First-principles data

HNMe2 adsorbed on zinc-blende ZnS(110), with one H2S for each top Zn, a third of them split into SH and H, molecular adsorbate, areal density 0.82 nm⁻²; rev-vdW-DF2//r2SCAN+rVV10 (remark: not checked against measurements; the surface is metastable, as it has a lower form; at best metastable, as a reacted form is lower in r2SCAN+rVV10); adsorption energy (negative if bound): -0.43 eV
NaCl-type Al0.67Sc0.33N with 8.33% Ca and 8.33% Ti substitution on the cation sublattice, stress-free, Al24Sc16Ti4Ca4N48 SQS supercell, one configuration; r2SCAN+rVV10; V per cation: 19.98 Å³
(001)-oriented polar orthorhombic Hf0.5Zr0.5O2 (space group Pca2_1) between short-circuited tantalum-terminated TaN(111) electrodes, 8 cation planes thick, ordered alloy, rock-salt TaN strained to fit the film, abrupt single-domain model, polarization counted from cubic fluorite, with 1/2 O removed and 1/2 F added for each outermost cation at its top interface; LDA on r2SCAN+rVV10 geometries (remark: not checked against measurements; an electrode reconstructed; such voltages were far off in lab checks, mostly with the wrong sign); built-in voltage Vbi (top minus bottom electron barrier, D = 0): 0.05 V
hydroxylated α-Al2O3 (0001) facet with bridge-bonded OH at a surface concentration of 15.3/nm², Hf atom (in a molecule with no bond to the surface; bonded to 4 N) of intact adsorbed Hf(NEtMe)4, adsorbate coverage of 0.73 per nm²; r2SCAN+rVV10; min. Hf-N bond distance: 2.02 Å; max. Hf-N bond distance: 2.09 Å; vertical distance above the highest heavy atom of the adsorbate-free surface: 3.8 Å
CpZrCl3(ads) + AlI2(ads) → CpZrCl2(ads) + AlClI2(ads) on Al-terminated D0_23 ZrAl3(110); rev-vdW-DF2 (remark: this method missed its lab check); energy barrier measured from the isolated adsorbed reactants: 0.24 eV
wurtzite gallium(III) nitride (space group P63mc), Ca_Ga-Mn_Ga complex, charge -1, spin 2, about Cs symmetry, nucleus: Mn with 4 N at 1.87 to 2.04 Å, part of the defect and with the most spin; PBEsol on HSE06 geometries (remark: not checked against measurements); ⁵⁵Mn quadrupole coupling constant CQ: 27.6 MHz
vacuum-separated HfO2 (-111) slab containing 6 cation layers and constructed from the monoclinic structure (space group P21/c), with 2 H2O taken up on each face, doped with 1 La for Hf and 1 interstitial H per 44 Å² cell, dopants in the outermost cation layer; PBEsol on r2SCAN+rVV10 geometries (remark: the same calculation in r2SCAN+rVV10 missed its lab check); segregation energy E_seg relative to the centre of the film (negative if favourable): -1.544 eV per La
amorphous Ga-Zn mixed oxide with a molar Ga-to-Zn ratio of 2:1, O atom (bonded to 1 Ga and 3 Zn; 3.45 Å from the defect) at an O vacancy with one H 3.0 Å away (charge -1; as H on metal; the missing O was bonded to 2 Ga and 2 Zn; the metals nearest to the vacant site are Ga at 1.1 Å, Ga at 1.7 Å, Zn at 2.5 Å, Ga at 3.2 Å and Zn at 3.4 Å); r2SCAN (remark: such values missed their lab check; a learned potential made the glass; metals trap two of the electrons; includes a lasting rearrangement of the glass; the sign means little, as η is near 1); ¹⁷O quadrupolar coupling constant C_Q: 3.69 MHz; quadrupole asymmetry parameter η: 0.94
ZB gallium(III) arsenide, Au_Ga center, spin state with total moment 3 μB for defect charge +1 and 2 μB for defect charge 0; HSE06 (remark: the spin is unsure; one charge would lose its carrier to a band; such values missed their lab check); lattice relaxation energy in charge state +1, starting from the relaxed structure of charge state 0: 0.13 eV; Huang–Rhys factor S for relaxation in charge state +1 from the geometry of charge state 0: 11; effective phonon energy ħΩ in charge state +1, along the +1/0 configuration coordinate: 11 meV; lattice relaxation energy in charge state 0, starting from the relaxed structure of charge state +1: 0.14 eV; Huang–Rhys factor S for relaxation in charge state 0 from the geometry of charge state +1: 11; effective phonon energy ħΩ in charge state 0, along the +1/0 configuration coordinate: 11 meV
hydrogen-passivated Si0.5Ge0.5(100)-2×1 surface with a single H bonded to every dimer atom, etch step (*Ge)(*Si)(*SiH)GeH + HCl(g) → (*Ge)(*Si)GeHCl + *SiH2 (HCl breaking the Ge-Si dimer bond), initial d(Ge–H) = 1.54 Å, d(Ge–Si) = 2.40 and 2.46 Å, d(Ge–Ge) = 2.44 Å at the reacting Ge, cleaved bond 2.46 Å, cell area 1.22 nm²; r2SCAN+rVV10 (remark: one random arrangement of the alloy); outward dipole moment of the cell at the TS relative to the unreacted surface: -0.50 e Å; Hirshfeld partial charge on the reacting germanium in the transition state: 0.16 e; Hirshfeld partial charge on the reacting silicon in the transition state: 0.15 e; Hirshfeld partial charge on the reacting chlorine in the transition state: -0.27 e; Hirshfeld partial charge on the reacting hydrogen in the transition state: -0.04 e; change Δp in the outward component of the cell's electric dipole moment from the starting surface to the final state with products adsorbed: -0.21 e Å
amorphous In-Zn mixed oxide with a molar In-to-Zn ratio of 2:1, Zn atom (bonded to 4 O; 3.85 Å from the defect) at interstitial H (charge -1; as H on metal; nearest metals Zn at 1.7 Å, In at 1.9 Å, Zn at 2.8 Å, Zn at 3.0 Å and Zn at 3.4 Å); HSE06 on r2SCAN geometries (remark: such values missed their lab check; a learned potential made the glass; usually not the lowest form at this charge; includes a lasting rearrangement of the glass); C_Q (e²qQ/h) of ⁶⁷Zn: 26.4 MHz
vanadium aluminium carbide (V2AlC) (space group P63/mmc), vacancy-mediated migration of Ta, Al-site substitutional–vacancy pair, vacancy also on the Al site; PBEsol on r2SCAN geometries (remark: the same calculation in r2SCAN missed its lab check); extrinsic diffusion activation energy (fixed vacancy concentration): 1.19 eV
otherwise clean InP(111)A-2×2, reaction CH3* → CH3(g) (desorption of a radical) at a surface In atom, a neighbouring P bears nothing, 1.80 nm² cell; HSE06-D3(BJ)//r2SCAN+rVV10 (remark: not checked against measurements); energy of desorption: 0.96 eV
Ir(CH2CHCH2)3(ads) → Ir(CH2CHCH2)2(CH2CCH2)(ads) + H(ads) on Ir(111) at an O precoverage of 5.0 nm⁻², supercell area of 1.61 nm²; harmonic transition-state theory on rev-vdW-DF2 (remark: this method missed its lab check on clean surfaces' barriers; any barrier to entering the layer is left out; may be too fast, as any rise to the separated fragments isn't counted); log10(sr) at 300 °C, with sr the reactive sticking coefficient without blocking by the layer: 0.0
hydroxylated monoclinic-phase ZrO2 (-111), bridging OH site density 4.5 per nm², reaction O-Zr(NMe2)3* + OH → O-Zr(NMe2)2(OH)* + NMe2 (ligand's substitution by a radical; following O-H* + Zr(NMe2)4 → O-Zr(NMe2)3* + HNMe2; the grafted Zr is bonded to two O of the surface), 1.33 nm² supercell; RPBE//r2SCAN+rVV10 (remark: not checked against measurements); net reaction energy including product desorption, from separated reactants to separated products: -2.52 eV
ZnEt2 adsorbed on diamond(111), with one H on each top C atom, molecular adsorbate, areal density 1.14 nm⁻²; r2SCAN+rVV10; shortest nonbonded distance from Zn of the adsorbed species to H of the substrate surface: 2.96 Å